DFT results

Compound & System & Theory & Remark & Shortest bond length between an Cl atom of the adsorbate and an Ru atom of the surface [Å] \\
\hline
SiMe2Cl2 adsorbed on bare Ru(0001) & molecular adsorption, coverage 0.99 nm⁻² & rev-vdW-DF2 & at best metastable, as a reacted form is lower in r2SCAN+rVV10 & 2.62 \\